Calculations on ScTiP2 in R-3m (at 10 GPa) with DFT (LDA) yield a theoretical band gap Eg of 0.00 eV.
Calculations on Au3InBi2 in I4/mmm with OFR2 yield a theoretical band gap Eg of 0.00 eV.
With DFT (LDA), we obtain for TaIr in P4/mmm (+1.5% uniaxial strain along [100], other dimensions held) a theoretical band gap Eg of 0.00 eV.
Calculations on ordered Hf0.5Zr0.5O2 in Pc (+0.5% biaxial strain in the (001) plane) with DSH+SOC yield a theoretical band gap Eg of 6.55 eV.
With HSEsol, we obtain for NbPt in P4/nmm (on the lattice of WPt) a theoretical band gap Eg of 0.00 eV. Experimentally, unstrained NbPt (phase not stated) has a band gap of 0 eV (a metal, no gap).
With hybrid DFT (HSE06), we obtain for LaInGe in C2/m a theoretical band gap Eg of 0.00 eV.
With hybrid DFT (HSE06), we obtain for AgMg2GaS4 in I-42m a theoretical band gap Eg of 3.29 eV.
With hybrid DFT (HSE06), we obtain for MgPbSn2Te4 in P2/m (+4.5% biaxial strain in the (001) plane) a theoretical band gap Eg of 0.18 eV.
With evGW@r²SCAN, we obtain for Sr2TlInBr5Cl in P1 a theoretical band gap Eg of 6.11 eV.
With DFT (LDA), we obtain for titanium monofluoride (TiF) in R-3m (+2% biaxial strain in the (0001) plane, other dimensions held) a theoretical band gap Eg of 0.00 eV.
With DFT (PBEsol), we obtain for YZr3N4 in Cmmm a theoretical band gap Eg of 0.00 eV.
Calculations on RaMgBiH in P3m1 with DFT (r2SCAN) yield a theoretical band gap Eg of 1.87 eV.
With vdW-DF3-opt1, we obtain for TiW2 in Fd-3m a theoretical band gap Eg of 0.00 eV.
With hybrid DFT (HSE06), we obtain for ordered Sn0.25Ge0.125Si0.625 in P-42m a theoretical band gap Eg of 0.80 eV.
With HSE06+D3(BJ), we obtain for α-Bi2SeO5 in Aem2 (+0.8% uniaxial strain along [001]) a theoretical band gap Eg of 4.09 eV.
Calculations on LiAgGa2Te4 in I-42m with DD-PBE0+SOC yield a theoretical band gap Eg of 0.73 eV.